{"formula": "ZnCd4STeSe3", "sg": "C2", "xc": "PET-MAD-S 1.6 (machine-learned potential)", "transverse speed of sound in a polycrystal [km/s]": 1.789, "elastic Debye temperature [K]": 197.1}
{"formula": "Nb5Ta3P8", "sg": "P1", "case": "neutral Nb_Ta (site 2 of 2), supercell of 32 atoms", "xc": "MS1", "calculated gap between filled and empty levels [eV]": 0.000}
{"formula": "Ru4Al3B2", "sg": "P4/mmm", "xc": "r2SCAN meta-GGA", "density of states within about 0.4 eV of the Fermi level [states/eV per atom]": 0.256}
{"formula": "Sr2CuO2Br", "sg": "R-3m", "case": "Te substituting for Br, 1 in 4", "xc": "r²SCAN+D3(BJ)-ATM", "substitution energy [eV]": 3.21}
{"formula": "Pd9AgBi2", "sg": "P4/mmm", "case": "neutral O interstitial, 24-atom cell, from the pure elements", "xc": "r2SCAN meta-GGA", "formation energy [eV]": 0.91}
{"formula": "Ti3B2", "sg": "P4/mbm", "case": "Zr_Ti (12-fold site), on 1 of 18 sublattice sites", "xc": "DFT-LDA", "remark": "doubtful: it includes the strain energy of another functional's geometry", "substitution energy [eV]": 0.79}
{"formula": "AlGaInP3", "sg": "Cmc2_1", "case": "(110) face, film 11.6 angstroms in thickness", "xc": "GAM", "ionization energy [eV]": 5.51}
{"formula": "PtRh2Mg5", "sg": "Pbam", "case": "neutral V_Mg (13-fold site), 32-site supercell, all Δμ = 0 relative to the elemental phases", "xc": "r2SCAN meta-GGA", "formation energy [eV]": 2.38}